First-principles data

PBEsol ΔSCF on r2SCAN+rVV10 geometries predicts that a surface Ge atom (bonded to 3 Ge, and to N of the adsorbate; 0.1 Å above the adsorbate-free surface's top heavy atom) beside the adsorbed product of the step Ge-H* + SiH3(NiPr2) → Ge-NiPr2* + SiH4 on Ge(100)-(2×1), with one H on each dimer atom (coverage 0.78 per nm²) (remark: a 3p hole stands in for the 3d one; the product may have lower forms) has a binding energy E$_b$ of the germanium 3d5/2 level with respect to the vacuum level of the surface without adsorbates (calibrated to one measured line) of 34.00 eV and a Ge 3d5/2 CLS relative to the substrate component of 0.29 eV.